TiFe2Be (Fm-3m) was studied in r2SCAN, where its strain at the best simple match to GaAs(111) that keeps its symmetry equals 0.8 %.